First-principles data

According to r2SCAN meta-GGA, tetragonal Sr₃Au₂Sn (P4/mmm, tetragonal) has a D(EF) of 0.53 per eV per atom.
At the r2SCAN+rVV10 level, triclinic C₇H₁₀FN₃O₃S (P-1, triclinic) shows a hole effective mass at 17° from the normal to the ac plane of 1.3 m_0 and a hole effective mass mh* at 8° from [100] of 2.6 m_0.
At the r2SCAN+rVV10 shifted to the HSE06 gap level, monoclinic C₁₀H₁₆CoN₂O₄S₄ (P2₁/c, monoclinic) shows a refractive index at 589 nm at 36° to the c axis of 1.58, a real part of the refractive index at 589 nm with the electric field 44° off the a axis of 1.88 and a refractive index for 589 nm light polarised parallel to the b-axis of 1.90.
At the r2SCAN+U shifted to the HSE06 gap level, monoclinic Mg₂NiWO₆ (P2₁/c, monoclinic) shows a refractive index at 589 nm at 6° to the c axis of 2.20, a refractive index for 589 nm light polarised parallel to the b-axis of 2.26 and a refractive index at 589 nm nearly normal to the bc plane of 2.27.